Simulation summary

intermediate in the gas-phase formation of MoH2(CH2CHCHCH2)2 from Mo(CH2CHCHCH2)2 and H2 via oxidative addition, total spin 1, having the pre-existing bonds as well as the new ones by PW6B95-D3(BJ)//ωB97X-D3(BJ) (remark: not checked against measurements) -> 298 K enthalpy referenced to the isolated reactants -2.9 kJ/mol
an intermediate of the gas-phase reaction Mo(N(CH3)2)4 + cyclo[NHSiH2NHSiH2] → Mo(NHSiH2NHSiH2N(CH3)2)(N(CH3)2)3, singlet, whose only reacting bonds are the old Mo-N and the old Si-N and the new Si-N, off the path; second reactant: a molecular model of a silazane ring of two Si; surface modeled: silicon nitride by ωB97M-V//ωB97X-D3(BJ) (remark: not checked against measurements; a structure keeps a stray imaginary mode) -> 298 K enthalpy referenced to the isolated reactants -43.5 kJ/mol
product complex for the gas-phase silylation reaction InF3 + Si2Cl6 → In(SiCl3)F2 + SiCl3F, multiplicity = 1 by ωB97M-V//ωB97X-D3(BJ) (remark: not checked against measurements) -> 298 K enthalpy referenced to the isolated reactants -185.3 kJ/mol
entrance-channel complex of the gas-phase WBr2F3 + HF → WBrF4 + HBr protolysis, multiplicity = 2 by PBE0-D3(BJ)//ωB97X-D3(BJ) (remark: not checked against measurements; strong spin-orbit coupling is left out) -> 298 K enthalpy referenced to the isolated reactants -40.4 kJ/mol
reactant adduct in the vapor-phase ligand-exchange step SiH2(CH3)2 + AlH3 → SiH3CH3 + AlH2(CH3), multiplicity = 1 by ωB97M-V//ωB97X-D3(BJ) (remark: not checked against measurements) -> 298 K enthalpy referenced to the isolated reactants -35.0 kJ/mol
the product complex of the gas-phase silylation Ru(acac)2(CO)2 + SiH2Cl2 → Ru(SiHCl2)(acac)(CO)2 + Hacac, singlet; Hacac: acetylacetone (enol), acac: acetylacetonate by ωB97M-V//ωB97X-D3(BJ) (remark: not checked against measurements) -> 298 K enthalpy referenced to the isolated reactants -75.0 kJ/mol
reactant complex (RC) for TaBr5 + (CH3)2NNH2 → Ta(CH3N(CH3)NH)Br4 + HBr (protolysis, gas phase), multiplicity = 1 by r2SCAN-D4//ωB97X-D3(BJ) (remark: not checked against measurements) -> 298 K enthalpy referenced to the isolated reactants -104.2 kJ/mol
product complex of the gas-phase protolysis Mo((CH3)3CN)2(N(CH3)2)2 + H2O2 → Mo((CH3)3CN)2(N(CH3)2)(OOH) + HN(CH3)2, multiplicity = 1 by r2SCAN-D4//ωB97X-D3(BJ) (remark: not checked against measurements) -> 298 K enthalpy referenced to the isolated reactants -104.5 kJ/mol
reactant complex of the gas-phase abstraction Ni(EtCp)2 + CH3 → Ni(cyclo[C(CH2CH2)CHCHCHCH])(EtCp) + CH4, multiplicity = 2 by PBE0-D3(BJ)//ωB97X-D3(BJ) (remark: not checked against measurements) -> 298 K enthalpy referenced to the isolated reactants -37.6 kJ/mol
product complex formed when Sn(N(CH3)2)4 is protonolyzed by CH3OH in the gas phase to Sn(N(CH3)2)3(CH3O) and HN(CH3)2, multiplicity = 1 by r2SCAN-D4//ωB97X-D3(BJ) (remark: not checked against measurements) -> 298 K enthalpy referenced to the isolated reactants -72.9 kJ/mol
the reactant complex of the gas-phase protolysis Hf(N(CH3)2)3Cp + CH3OH → Hf(N(CH3)2)2(CH3O)Cp + HN(CH3)2, singlet by PBE0-D3(BJ)//ωB97X-D3(BJ) (remark: not checked against measurements) -> 298 K enthalpy referenced to the isolated reactants -30.8 kJ/mol
intermediate species in the vapor-phase ligand exchange of RhHF5 with SiH4 producing RhH2F4 and SiH3F, quartet, reactive bonds: old Rh-F and new Si-F only by PW6B95-D3(BJ)//ωB97X-D3(BJ) (remark: not checked against measurements; a species has a lower, rearranged form) -> 298 K enthalpy referenced to the isolated reactants -221.2 kJ/mol